{"formula": "WMoSeTe3", "sg": "P3m1, #156", "case": "at 2 GPa", "xc": "GW (G0W0 from PBE)", "remark": "doubtful", "computed smallest direct gap [eV]": 1.157}